At the r2SCAN level, ZrNbO4F (P2221) (remark: signs depend on the cell's orientation) shows an electrooptic constant r63 of -4.00 pm/V, an electrooptic constant r52 of 0.53 pm/V and an electrooptic constant r41 of -0.43 pm/V.
According to r2SCAN, Zn3Ga2Se6 (R3, rhombohedral) (remark: signs depend on the cell's orientation) has an electrooptic constant r33 of -3.97 pm/V, an electrooptic constant r51 of 1.38 pm/V, an electrooptic constant r13 of 1.24 pm/V, an electrooptic constant r11 of -0.27 pm/V, an electrooptic constant r41 of 0.16 pm/V and an electrooptic constant r22 of -0.08 pm/V.
At the r2SCAN level, NaYMgWO6 (P2_1, monoclinic) (remark: signs depend on the cell's orientation) shows an electrooptic constant r63 of -0.06 pm/V and an electrooptic constant r43 of 0.04 pm/V.
According to r2SCAN, BaZnB2O5 (C2, monoclinic) (remark: signs depend on the cell's orientation) has an electrooptic constant r52 of 2.01 pm/V, an electrooptic constant r41 of 1.95 pm/V, an electrooptic constant r63 of 1.50 pm/V, an electrooptic constant r12 of -1.10 pm/V, an electrooptic constant r22 of 1.10 pm/V and an electrooptic constant r61 of -0.96 pm/V.
At the r2SCAN level, BaSrAg2Te2F2 (P4mm) (remark: signs depend on the cell's orientation) shows an electrooptic constant r13 of 1.44 pm/V, an electrooptic constant r33 of -0.50 pm/V and an electrooptic constant r51 of 0.19 pm/V.
According to r2SCAN and r2SCAN+rVV10, C2H9Ag2N2S3Sb (Pc, monoclinic) (remark: signs depend on the cell's orientation) has an electrooptic constant r23 of 0.23 pm/V, an electrooptic constant r21 of 0.17 pm/V, an electrooptic constant r33 of 0.06 pm/V and an electrooptic constant r42 of 0.02 pm/V.
According to r2SCAN, ScSbO3 (R3m, rhombohedral) (remark: signs depend on the cell's orientation) has an electrooptic constant r33 of -6.11 pm/V, an electrooptic constant r22 of -3.01 pm/V, an electrooptic constant r51 of -1.93 pm/V and an electrooptic constant r13 of -1.86 pm/V.
According to r2SCAN and r2SCAN+rVV10, MgZnSe2 (Pmn2_1, orthorhombic) (remark: signs depend on the cell's orientation) has an electrooptic constant r13 of 1.66 pm/V, an electrooptic constant r51 of 1.47 pm/V, an electrooptic constant r23 of -1.29 pm/V, an electrooptic constant r42 of -1.26 pm/V and an electrooptic constant r33 of 0.05 pm/V.
At the r2SCAN level, RbBe2F5 (C2, monoclinic) (remark: signs depend on the cell's orientation) shows an electrooptic constant r43 of 0.49 pm/V, an electrooptic constant r32 of 0.30 pm/V, an electrooptic constant r63 of -0.26 pm/V, an electrooptic constant r52 of -0.20 pm/V, an electrooptic constant r12 of -0.16 pm/V and an electrooptic constant r41 of -0.14 pm/V.
According to r2SCAN, orthorhombic CaBi2Ta2O9 (remark: signs depend on the cell's orientation) has an electrooptic constant r33 of 11.4 pm/V, an electrooptic constant r23 of 11.1 pm/V, an electrooptic constant r42 of 10.2 pm/V, an electrooptic constant r51 of -2.69 pm/V and an electrooptic constant r13 of 1.30 pm/V.
According to r2SCAN, ZnTa2O6 (Imm2) (remark: signs depend on the cell's orientation) has an electrooptic constant r33 of 13.9 pm/V, an electrooptic constant r42 of -13.9 pm/V, an electrooptic constant r51 of 3.80 pm/V, an electrooptic constant r23 of -0.14 pm/V and an electrooptic constant r13 of 0.03 pm/V.
At the r2SCAN and r2SCAN+rVV10 level, HgCd3Te4 (I-42m, tetragonal) (remark: signs depend on the cell's orientation) shows an electrooptic constant r63 of 9.00 pm/V and an electrooptic constant r41 of 8.86 pm/V.
At the r2SCAN level, Cu2ZnSiTe2Se2 (C2, monoclinic) (remark: signs depend on the cell's orientation) shows an electrooptic constant r32 of 4.10 pm/V, an electrooptic constant r43 of 3.91 pm/V, an electrooptic constant r41 of 3.23 pm/V, an electrooptic constant r52 of 2.66 pm/V, an electrooptic constant r63 of 2.65 pm/V and an electrooptic constant r22 of 2.26 pm/V.
According to r2SCAN and r2SCAN+rVV10, In3ZrF7 (P1, triclinic) (remark: signs depend on the cell's orientation) has an electrooptic constant r43 of -1.60 pm/V, an electrooptic constant r33 of 0.89 pm/V, an electrooptic constant r61 of -0.59 pm/V, an electrooptic constant r12 of 0.50 pm/V, an electrooptic constant r62 of -0.46 pm/V and an electrooptic constant r41 of 0.27 pm/V.
According to r2SCAN and r2SCAN+rVV10, Si2SeS3 (Cm, monoclinic) (remark: signs depend on the cell's orientation) has an electrooptic constant r11 of -0.40 pm/V, an electrooptic constant r33 of -0.31 pm/V, an electrooptic constant r13 of -0.18 pm/V, an electrooptic constant r23 of -0.09 pm/V, an electrooptic constant r53 of 0.06 pm/V and an electrooptic constant r62 of -0.04 pm/V.
At the r2SCAN and r2SCAN+rVV10 level, YInSe2 (R3m, rhombohedral) (remark: signs depend on the cell's orientation) shows an electrooptic constant r22 of -8.70 pm/V, an electrooptic constant r33 of 6.52 pm/V, an electrooptic constant r51 of -1.61 pm/V and an electrooptic constant r13 of 1.37 pm/V.
According to r2SCAN, Al4SiC4 (P63mc) (remark: signs depend on the cell's orientation) has an electrooptic constant r33 of 1.02 pm/V, an electrooptic constant r13 of 0.36 pm/V and an electrooptic constant r51 of 0.20 pm/V.
According to r2SCAN, Ba2ZnSe2F2 (P-4m2, tetragonal) (remark: signs depend on the cell's orientation) has an electrooptic constant r13 of -1.75 pm/V and an electrooptic constant r51 of -0.70 pm/V.
According to r2SCAN and r2SCAN+rVV10, FeTa2S6 (Cm, monoclinic) (remark: signs depend on the cell's orientation) has an electrooptic constant r42 of -0.15 pm/V, an electrooptic constant r51 of 0.10 pm/V, an electrooptic constant r23 of -0.08 pm/V and an electrooptic constant r13 of 0.02 pm/V.
According to r2SCAN and r2SCAN+rVV10, ZnInAlTe3Se (P1, triclinic) (remark: signs depend on the cell's orientation) has an electrooptic constant r32 of -0.57 pm/V, an electrooptic constant r51 of 0.53 pm/V, an electrooptic constant r22 of -0.49 pm/V, an electrooptic constant r12 of -0.23 pm/V, an electrooptic constant r11 of 0.13 pm/V and an electrooptic constant r53 of -0.12 pm/V.
At the r2SCAN level, CaAlSiN3 (P21) (remark: signs depend on the cell's orientation) shows an electrooptic constant r22 of 0.87 pm/V, an electrooptic constant r12 of 0.40 pm/V, an electrooptic constant r61 of 0.28 pm/V, an electrooptic constant r52 of 0.15 pm/V, an electrooptic constant r41 of 0.14 pm/V and an electrooptic constant r43 of -0.14 pm/V.
At the r2SCAN level, RbLiCrO4 (P31c, trigonal) (remark: signs depend on the cell's orientation) shows an electrooptic constant r33 of -2.63 pm/V, an electrooptic constant r51 of 0.83 pm/V, an electrooptic constant r11 of -0.67 pm/V and an electrooptic constant r13 of 0.58 pm/V.
According to r2SCAN and r2SCAN+rVV10, Ba2BiInS5 (Cmc2_1, orthorhombic) (remark: signs depend on the cell's orientation) has an electrooptic constant r51 of -3.84 pm/V, an electrooptic constant r33 of -1.37 pm/V, an electrooptic constant r42 of -0.86 pm/V, an electrooptic constant r23 of -0.77 pm/V and an electrooptic constant r13 of 0.20 pm/V.
At the r2SCAN level, Mg2CdS3 (Fdd2) (remark: signs depend on the cell's orientation) shows an electrooptic constant r13 of -1.23 pm/V, an electrooptic constant r23 of 1.18 pm/V, an electrooptic constant r42 of 1.12 pm/V, an electrooptic constant r51 of -1.10 pm/V and an electrooptic constant r33 of -0.01 pm/V.
At the r2SCAN and r2SCAN+rVV10 level, ferrielectric CuInP2S6 (remark: signs depend on the cell's orientation) shows an electrooptic constant r33 of 7.12 pm/V, an electrooptic constant r31 of 1.00 pm/V, an electrooptic constant r53 of 0.46 pm/V, an electrooptic constant r51 of 0.42 pm/V, an electrooptic constant r42 of 0.40 pm/V and an electrooptic constant r23 of -0.34 pm/V.
According to r2SCAN and r2SCAN+rVV10, Si2TeSe3 (Cm) (remark: signs depend on the cell's orientation) has an electrooptic constant r62 of 0.05 pm/V, an electrooptic constant r21 of 0.03 pm/V, an electrooptic constant r13 of 0.03 pm/V and an electrooptic constant r42 of 0.03 pm/V.
At the r2SCAN level, AgAlSeS (I2_12_12_1, orthorhombic) (remark: signs depend on the cell's orientation) shows an electrooptic constant r41 of 2.09 pm/V, an electrooptic constant r63 of 1.89 pm/V and an electrooptic constant r52 of 1.39 pm/V.
According to r2SCAN, Na3SbO3 (I-43m) (remark: signs depend on the cell's orientation) has an electrooptic constant r41 of 0.40 pm/V.
At the r2SCAN level, AlTa3(PO4)6 (R3) (remark: signs depend on the cell's orientation) shows an electrooptic constant r33 of 1.23 pm/V, an electrooptic constant r11 of 0.84 pm/V, an electrooptic constant r13 of -0.63 pm/V, an electrooptic constant r22 of -0.53 pm/V, an electrooptic constant r51 of -0.24 pm/V and an electrooptic constant r41 of -0.14 pm/V.
At the r2SCAN and r2SCAN+rVV10 level, Cd2TeSe (I-42d, tetragonal) (remark: signs depend on the cell's orientation) shows an electrooptic constant r63 of 4.78 pm/V and an electrooptic constant r41 of 4.77 pm/V.
At the r2SCAN level, Ag2AlAsS4 (P1) (remark: signs depend on the cell's orientation) shows an electrooptic constant r13 of 1.39 pm/V, an electrooptic constant r33 of -1.26 pm/V, an electrooptic constant r11 of 1.00 pm/V, an electrooptic constant r31 of -0.67 pm/V, an electrooptic constant r21 of 0.30 pm/V and an electrooptic constant r12 of 0.28 pm/V.
According to r2SCAN, BaSr11Al4O16F4 (P422, tetragonal) (remark: signs depend on the cell's orientation) has an electrooptic constant r41 of 0.19 pm/V.